{"compound": "Be2ZrGeN4", "space_group": "I-42m", "method": "r²SCAN", "mass density [g/cm^3]": 4.84, "decomposition energy ΔEd (compound minus competing phases) [meV per atom]": 182, "cohesive energy (E_coh) [eV per atom]": 5.52}
{"compound": "Mg2PtAu", "space_group": "Fm-3m", "method": "r2SCAN+rVV10", "mass density [g/cm^3]": 11.27, "decomposition energy ΔEd (compound minus competing phases) [meV per atom]": 23, "cohesive energy (E_coh) [eV per atom]": 4.10, "Fermi-level density of states [per eV per atom]": 0.28}
{"compound": "LiZn₅N₄", "space_group": "P-42m", "method": "r²SCAN", "mass density [g/cm^3]": 5.72, "decomposition energy ΔEd (compound minus competing phases) [meV per atom]": 243, "cohesive energy (E_coh) [eV per atom]": 2.70, "Fermi-level density of states [per eV per atom]": 0.34}
{"compound": "InAs₂Se₂", "space_group": "R-3m", "method": "rev-vdW-DF2", "mass density [g/cm^3]": 6.07, "decomposition energy ΔEd (compound minus competing phases) [meV per atom]": 56, "Fermi-level density of states [per eV per atom]": 0.46}
{"compound": "Sr₃V₃Mo₄S₁₄F₃", "space_group": "P-6", "method": "r²SCAN", "mass density [g/cm^3]": 4.12, "decomposition energy ΔEd (compound minus competing phases) [meV per atom]": 87, "cohesive energy (E_coh) [eV per atom]": 4.84}
{"compound": "PbPoSe₃", "space_group": "R3m", "method": "r2SCAN+rVV10", "mass density [g/cm^3]": 7.41, "decomposition energy ΔEd (compound minus competing phases) [meV per atom]": 49, "cohesive energy (E_coh) [eV per atom]": 3.03}
{"compound": "Zn2AuGaTe4", "space_group": "I-42m", "method": "r²SCAN", "mass density [g/cm^3]": 6.44, "decomposition energy ΔEd (compound minus competing phases) [meV per atom]": 20, "cohesive energy (E_coh) [eV per atom]": 2.69}
{"compound": "In₃SnN₄", "space_group": "P-43m", "method": "r²SCAN", "mass density [g/cm^3]": 6.80, "decomposition energy ΔEd (compound minus competing phases) [meV per atom]": 101, "cohesive energy (E_coh) [eV per atom]": 3.68, "Fermi-level density of states [per eV per atom]": 0.19}
{"compound": "YScSe₂", "space_group": "R-3m", "method": "r²SCAN", "mass density [g/cm^3]": 5.48, "cohesive energy (E_coh) [eV per atom]": 5.20, "Fermi-level density of states [per eV per atom]": 0.553}
{"compound": "3R-molybdenum disulfide", "space_group": "R3m", "method": "vdW-DF3-opt2", "mass density [g/cm^3]": 5.01, "decomposition energy ΔEd (compound minus competing phases) [meV per atom]": -293, "measured": "density = 5.0098 g/cm³ (3R, single crystal)"}
{"compound": "Cu3Au-type TaIr₃", "method": "r²SCAN", "mass density [g/cm^3]": 21.24, "decomposition energy ΔEd (compound minus competing phases) [meV per atom]": -160, "cohesive energy (E_coh) [eV per atom]": 8.08, "Fermi-level density of states [per eV per atom]": 0.28, "measured": "density = 20.6 g/cm³ (approximate)"}
{"compound": "Ra3AlN3", "space_group": "P21/c", "method": "revTPSS", "mass density [g/cm^3]": 8.35}
{"compound": "Pt₄SeS₃", "space_group": "P-42m", "method": "r²SCAN", "mass density [g/cm^3]": 10.22, "decomposition energy ΔEd (compound minus competing phases) [meV per atom]": 22, "cohesive energy (E_coh) [eV per atom]": 4.75}
{"compound": "TiNb₂Ge", "space_group": "P4₂/mmc", "method": "r²SCAN", "mass density [g/cm^3]": 7.60, "decomposition energy ΔEd (compound minus competing phases) [meV per atom]": 112, "cohesive energy (E_coh) [eV per atom]": 5.71, "Fermi-level density of states [per eV per atom]": 1.22}
{"compound": "TlSe-type InGaSe₂", "method": "r2SCAN+rVV10", "mass density [g/cm^3]": 5.62, "decomposition energy ΔEd (compound minus competing phases) [meV per atom]": 86, "cohesive energy (E_coh) [eV per atom]": 3.35}
{"compound": "Ba2Os3Si5", "space_group": "Ibam", "method": "r²SCAN", "mass density [g/cm^3]": 8.77, "decomposition energy ΔEd (compound minus competing phases) [meV per atom]": 284, "cohesive energy (E_coh) [eV per atom]": 5.42, "Fermi-level density of states [per eV per atom]": 0.34}
{"compound": "BiIn₂S₄", "space_group": "P4/nnc", "method": "r²SCAN", "mass density [g/cm^3]": 4.76, "decomposition energy ΔEd (compound minus competing phases) [meV per atom]": 22, "cohesive energy (E_coh) [eV per atom]": 3.33}
{"compound": "stannite-type Cu₂ZnSiTe₄", "method": "r²SCAN", "mass density [g/cm^3]": 5.71, "decomposition energy ΔEd (compound minus competing phases) [meV per atom]": 12, "cohesive energy (E_coh) [eV per atom]": 3.11, "measured": "density = 5.77 g/cm³ (stannite, 300 K, X-ray)"}
{"compound": "LiSr₉Zn₄Sb₉", "space_group": "Pmc2₁", "system": "no spin", "method": "r2SCAN+rVV10", "mass density [g/cm^3]": 5.12, "cohesive energy (E_coh) [eV per atom]": 3.23}
{"compound": "orthorhombic palladium diselenide", "space_group": "Pbca", "method": "r2SCAN+rVV10", "mass density [g/cm^3]": 6.67, "decomposition energy ΔEd (compound minus competing phases) [meV per atom]": 8, "cohesive energy (E_coh) [eV per atom]": 3.58, "measured": "density = 6.77 g/cm³ (distorted pyrite-type orthorhombic)"}
{"compound": "Na₃Cu₃SeS₂", "space_group": "Cmcm", "method": "r2SCAN+rVV10", "mass density [g/cm^3]": 4.11, "decomposition energy ΔEd (compound minus competing phases) [meV per atom]": 28, "cohesive energy (E_coh) [eV per atom]": 3.50}
{"compound": "YRhTe", "space_group": "F-43m", "method": "r²SCAN", "mass density [g/cm^3]": 7.72, "decomposition energy ΔEd (compound minus competing phases) [meV per atom]": -36, "cohesive energy (E_coh) [eV per atom]": 5.19}
{"compound": "Ag₂Mo₃O₉", "space_group": "P-3m1", "method": "r²SCAN", "mass density [g/cm^3]": 6.26, "decomposition energy ΔEd (compound minus competing phases) [meV per atom]": 99, "cohesive energy (E_coh) [eV per atom]": 5.12, "Fermi-level density of states [per eV per atom]": 0.19}
{"compound": "MgNiPdSb", "space_group": "P4/nmm", "method": "r²SCAN", "mass density [g/cm^3]": 8.22, "decomposition energy ΔEd (compound minus competing phases) [meV per atom]": 107, "cohesive energy (E_coh) [eV per atom]": 3.64, "Fermi-level density of states [per eV per atom]": 0.38}